DFT results

| crystal | symmetry | system | functional | remark | DOS near EF (about ±0.2 eV) [states/eV per atom] |
|---|---|---|---|---|---|
| rhombohedral Rh4YMgSb2 | R-3m | (11-20) face, 6.7 Å thin film | HSE06 | doubtful: the cells may differ in a second way, such as a distortion that only some of them made, so their differences needn't come from the stated change | 0.389 |